First-principles data

harmonic transition-state theory on rev-vdW-DF2 gives *RuH2(PF3)4 decomposition to *RuH2(PF3)3 + *PF3 over the Al-terminated (100) facet of RuAl already covered by 13.6 H adatoms per nm² (surface cell area 1.61 nm²) (remark: this method missed its lab check on clean surfaces' barriers; an adsorbed state may be short-lived; it may split as it lands; only an estimate, as no saddle converged; may be too fast, as any rise to the separated fragments isn't counted) a base-10 logarithm of the forward reaction rate constant in s⁻¹ at 200 °C of 9.5, a base-10 logarithm of the forward reaction rate constant in s⁻¹ at 300 °C of 10.4 and a base-10 logarithm of the forward reaction rate constant in s⁻¹ at 400 °C of 11.0.
harmonic transition-state theory on r2SCAN+rVV10//rev-vdW-DF2 predicts that CH2CHCH2(ads) → CH2CHCH(ads) + H(ads) on NiSi(010) (Ni/Si termination, b < a < c) (remark: the same calculation in rev-vdW-DF2 missed its lab check on barriers) has a base-10 logarithm of the forward reaction rate constant in s⁻¹ at 200 °C of 5.9, a base-10 logarithm of the forward reaction rate constant in s⁻¹ at 300 °C of 7.2, a base-10 logarithm of the forward reaction rate constant in s⁻¹ at 400 °C of 8.0 and a log10(k_rev/s⁻¹) at 300 °C, per site at unit coverages of 6.8.
harmonic transition-state theory on optB88-vdW//rev-vdW-DF2 predicts that the reaction Ru(CH2CHCH2)2(cod)* + O* → Ru(CH2CHCH2)(CH2CHCH)(cod)* + OH* on Ru(0001) precovered with 7.5 O per nm² (1.59 nm² cell, cod: 1,5-cyclooctadiene) (remark: the same calculation in rev-vdW-DF2 missed its lab check on clean surfaces' barriers; may be too fast, as any rise to the separated fragments isn't counted) has a log10 k_fwd (s⁻¹ per site, unit coverages) at 200 °C of -0.9, a log10 k_fwd (s⁻¹ per site, unit coverages) at 300 °C of 1.4 and a log10 k_fwd (s⁻¹ per site, unit coverages) at 400 °C of 3.1.
harmonic transition-state theory on optB88-vdW//rev-vdW-DF2 predicts that the dissociation of adsorbed MoOF4 into adsorbed MoOF3 and F on Zn-precovered Mo(110) (14.3 Zn atoms per nm²) (surface cell area 1.12 nm²) (remark: the same calculation in rev-vdW-DF2 missed its lab check on clean surfaces' barriers; DFT didn't follow the whole path; may be too fast, as any rise to the separated fragments isn't counted) has a base-10 logarithm of the forward reaction rate constant in s⁻¹ at 200 °C of 5.8, a base-10 logarithm of the forward reaction rate constant in s⁻¹ at 300 °C of 7.1, a base-10 logarithm of the forward reaction rate constant in s⁻¹ at 400 °C of 8.0 and a log10 of the reaction probability per incident gas molecule at 300 °C of 0.0.